First-principles data

Task: estimate the scalar-relativistic MP2 result for the Cr + Cs system (two neutral atoms in free space) (state: lowest found, energy reference: free atoms) (remark: not checked against measurements; less sure, as one determinant describes the pair poorly).
Answer: interaction energy (0.9 Å apart) 265.9 eV, interaction energy (1.5 Å apart) 23.76 eV, interaction energy (2.2 Å apart) 2.000 eV, interaction energy (2.4 Å apart) 0.999 eV, interaction energy (2.6 Å apart) 0.428 eV and interaction energy (2.8 Å apart) 0.066 eV

Q: What does scalar-relativistic Hartree-Fock give for the Br + Ag system (two neutral atoms in free space) (state: lowest found, energy reference: free atoms) (remark: not checked against measurements)?
A: The interaction energy (1.3 Å apart) is 47.51 eV, the interaction energy (1.4 Å apart) is 30.63 eV, the interaction energy (1.5 Å apart) is 19.55 eV, the interaction energy (1.6 Å apart) is 12.16 eV, the interaction energy (1.8 Å apart) is 3.827 eV and the interaction energy (2 Å apart) is 0.084 eV.

Task: estimate the scalar-relativistic Hartree-Fock result for the Nb + Os system (two neutral atoms in free space) (state: lowest found, energy reference: free atoms) (remark: not checked against measurements; lacks spin-orbit coupling, which matters here).
Answer: interaction energy (1.1 Å apart) 137.5 eV, interaction energy (1.2 Å apart) 82.94 eV, interaction energy (1.3 Å apart) 49.76 eV, interaction energy (1.4 Å apart) 29.54 eV, interaction energy (1.5 Å apart) 17.46 eV and interaction energy (1.6 Å apart) 10.33 eV

Q: What does scalar-relativistic ωB97M-V give for the Mn + Cu system (two neutral atoms in free space) (state: lowest found, energy reference: free atoms) (remark: not checked against measurements)?
A: The interaction energy (1.2 Å apart) is 31.26 eV, the interaction energy (1.3 Å apart) is 20.45 eV, the interaction energy (1.4 Å apart) is 12.96 eV, the interaction energy (1.5 Å apart) is 8.094 eV, the interaction energy (1.6 Å apart) is 4.939 eV and the interaction energy (1.8 Å apart) is 1.459 eV.

Q: What does scalar-relativistic ωB97M-V give for the Nb + Ag system (two neutral atoms in free space) (state: lowest found, energy reference: free atoms) (remark: not checked against measurements)?
A: The interaction energy (0.3 Å apart) is 11305.0 eV, the interaction energy (0.35 Å apart) is 7768.3 eV, the interaction energy (0.4 Å apart) is 5382.6 eV, the interaction energy (0.45 Å apart) is 3806.2 eV, the interaction energy (0.5 Å apart) is 2783.9 eV and the interaction energy (0.6 Å apart) is 1594.9 eV.

Q: What does scalar-relativistic CCSD(T) give for the Mn + Br system (two neutral atoms in free space) (state: lowest found, energy reference: free atoms) (remark: not checked against measurements)?
A: The interaction energy (0.9 Å apart) is 180.8 eV, the interaction energy (1.1 Å apart) is 71.99 eV, the interaction energy (1.2 Å apart) is 46.06 eV, the interaction energy (1.3 Å apart) is 29.18 eV, the interaction energy (1.4 Å apart) is 18.19 eV and the interaction energy (1.5 Å apart) is 10.90 eV.

Q: What does scalar-relativistic r2SCAN give for an isolated system of two neutral tantalum atoms (state: lowest found, energy reference: free atoms) (remark: not checked against measurements)?
A: The interaction energy (0.9 Å apart) is 433.6 eV and the interaction energy (1 Å apart) is 254.4 eV.

Task: estimate the scalar-relativistic LDA result for an isolated pair of neutral Sr and Y atoms (lowest electronic state found, relative to the separate atoms) (remark: not checked against measurements).
Answer: interaction energy (0.7 Å apart) 733.5 eV, interaction energy (0.8 Å apart) 465.5 eV, interaction energy (0.9 Å apart) 304.8 eV, interaction energy (1 Å apart) 202.6 eV, interaction energy (1.1 Å apart) 136.6 eV and interaction energy (1.2 Å apart) 92.79 eV

Q: What does scalar-relativistic LDA give for the Fe + Y system (two neutral atoms in free space) (state: lowest found, energy reference: free atoms) (remark: not checked against measurements)?
A: The interaction energy (0.6 Å apart) is 918.6 eV, the interaction energy (0.7 Å apart) is 522.8 eV, the interaction energy (0.8 Å apart) is 289.4 eV, the interaction energy (0.9 Å apart) is 163.6 eV, the interaction energy (1 Å apart) is 94.08 eV and the interaction energy (1.1 Å apart) is 53.93 eV.

Task: estimate the scalar-relativistic PBE0 result for the V + Hf system (two neutral atoms in free space) (state: lowest found, energy reference: free atoms) (remark: not checked against measurements; lacks spin-orbit coupling, which matters here).
Answer: interaction energy (1.6 Å apart) 3.503 eV, interaction energy (1.8 Å apart) -0.241 eV and interaction energy (2 Å apart) -1.152 eV

Task: estimate the scalar-relativistic PBE0 result for an isolated pair of neutral Ti and Ta atoms (lowest electronic state found, relative to the separate atoms) (remark: not checked against measurements).
Answer: interaction energy (0.7 Å apart) 629.7 eV, interaction energy (0.8 Å apart) 362.8 eV and interaction energy (0.9 Å apart) 213.1 eV

Q: What does scalar-relativistic LDA give for the Cl + As system (two neutral atoms in free space) (state: lowest found, energy reference: free atoms) (remark: not checked against measurements)?
A: The interaction energy (1.1 Å apart) is 60.52 eV, the interaction energy (1.2 Å apart) is 37.84 eV, the interaction energy (1.3 Å apart) is 22.56 eV, the interaction energy (1.4 Å apart) is 12.44 eV, the interaction energy (1.5 Å apart) is 5.862 eV and the interaction energy (1.6 Å apart) is 1.648 eV.

Q: What does scalar-relativistic LDA give for the Te + Ba system (two neutral atoms in free space) (state: lowest found, energy reference: free atoms) (remark: not checked against measurements)?
A: The interaction energy (2.4 Å apart) is -2.484 eV and the interaction energy (2.6 Å apart) is -3.838 eV.

Q: What does scalar-relativistic MP2 give for the Ne + Sb system (two neutral atoms in free space) (state: lowest found, energy reference: free atoms) (remark: not checked against measurements)?
A: The interaction energy (1.1 Å apart) is 56.67 eV, the interaction energy (1.2 Å apart) is 36.02 eV, the interaction energy (1.3 Å apart) is 23.35 eV, the interaction energy (1.4 Å apart) is 15.54 eV, the interaction energy (1.5 Å apart) is 10.65 eV and the interaction energy (1.6 Å apart) is 7.566 eV.

Q: What does scalar-relativistic CCSD(T) give for the C + K system (two neutral atoms in free space) (state: lowest found, energy reference: free atoms) (remark: not checked against measurements)?
A: The interaction energy (0.35 Å apart) is 791.7 eV, the interaction energy (0.4 Å apart) is 570.7 eV, the interaction energy (0.45 Å apart) is 426.9 eV, the interaction energy (0.5 Å apart) is 329.4 eV, the interaction energy (0.6 Å apart) is 204.5 eV and the interaction energy (0.7 Å apart) is 123.9 eV.

Q: What does scalar-relativistic r2SCAN give for the Ga + Y system (two neutral atoms in free space) (state: lowest found, energy reference: free atoms) (remark: not checked against measurements)?
A: The interaction energy (2.2 Å apart) is -0.167 eV and the interaction energy (2.4 Å apart) is -1.185 eV.

Task: estimate the scalar-relativistic LDA result for the P + Sb system (two neutral atoms in free space) (state: lowest found, energy reference: free atoms) (remark: not checked against measurements).
Answer: interaction energy (1.3 Å apart) 34.53 eV, interaction energy (1.4 Å apart) 21.36 eV, interaction energy (1.5 Å apart) 12.07 eV, interaction energy (1.6 Å apart) 5.626 eV, interaction energy (1.8 Å apart) -1.571 eV and interaction energy (2 Å apart) -4.331 eV

Q: What does scalar-relativistic CCSD(T) give for the Xe + Ta system (two neutral atoms in free space) (state: lowest found, energy reference: free atoms) (remark: not checked against measurements; lacks spin-orbit coupling, which matters here)?
A: The interaction energy (1.2 Å apart) is 141.1 eV, the interaction energy (1.3 Å apart) is 96.93 eV, the interaction energy (1.4 Å apart) is 66.93 eV, the interaction energy (1.5 Å apart) is 46.12 eV, the interaction energy (1.6 Å apart) is 31.83 eV and the interaction energy (1.8 Å apart) is 15.29 eV.

Q: What does scalar-relativistic CCSD(T) give for the Cl + Tc system (two neutral atoms in free space) (state: lowest found, energy reference: free atoms) (remark: not checked against measurements)?
A: The interaction energy (0.3 Å apart) is 5221.2 eV, the interaction energy (0.35 Å apart) is 3641.9 eV, the interaction energy (0.4 Å apart) is 2550.2 eV, the interaction energy (0.45 Å apart) is 1817.2 eV, the interaction energy (0.5 Å apart) is 1334.5 eV and the interaction energy (0.6 Å apart) is 770.3 eV.

Q: What does scalar-relativistic r2SCAN give for an isolated pair of neutral Cr and Ga atoms (lowest electronic state found, relative to the separate atoms) (remark: not checked against measurements)?
A: The interaction energy (2 Å apart) is 0.304 eV, the interaction energy (2.2 Å apart) is -0.516 eV and the interaction energy (2.4 Å apart) is -0.938 eV.

Task: estimate the scalar-relativistic MP2 result for the Zr + Lu system (two neutral atoms in free space) (state: lowest found, energy reference: free atoms) (remark: not checked against measurements; less sure, as one determinant describes the pair poorly).
Answer: interaction energy (2 Å apart) -0.086 eV and interaction energy (2.2 Å apart) -0.741 eV

Task: estimate the scalar-relativistic CCSD(T) result for the Ne + Se system (two neutral atoms in free space) (state: lowest found, energy reference: free atoms) (remark: not checked against measurements).
Answer: interaction energy (1.6 Å apart) 4.476 eV, interaction energy (1.8 Å apart) 2.631 eV, interaction energy (2 Å apart) 1.692 eV, interaction energy (2.2 Å apart) 0.855 eV, interaction energy (2.4 Å apart) 0.423 eV and interaction energy (2.6 Å apart) 0.204 eV

Q: What does scalar-relativistic PBE0 give for an isolated pair of neutral Al and Kr atoms (lowest electronic state found, relative to the separate atoms) (remark: not checked against measurements)?
A: The interaction energy (1.1 Å apart) is 68.92 eV, the interaction energy (1.2 Å apart) is 48.38 eV, the interaction energy (1.3 Å apart) is 33.73 eV, the interaction energy (1.4 Å apart) is 23.42 eV, the interaction energy (1.5 Å apart) is 16.27 eV and the interaction energy (1.6 Å apart) is 11.34 eV.

Q: What does scalar-relativistic MP2 give for the P + Os system (two neutral atoms in free space) (state: lowest found, energy reference: free atoms) (remark: not checked against measurements; lacks spin-orbit coupling, which matters here)?
A: The interaction energy (1.5 Å apart) is 5.962 eV, the interaction energy (1.6 Å apart) is 0.890 eV, the interaction energy (1.8 Å apart) is -3.040 eV and the interaction energy (2 Å apart) is -4.402 eV.